Simulation summary

Calculations on rhombohedral Nb2CuAl3 (space group R-3m) with DFT-r2SCAN yield a C11 of 326 GPa, a C12 of 68.6 GPa, a C13 of 82.2 GPa, a C33 of 351 GPa, a C44 of 124 GPa and a C14 of -5.1 GPa.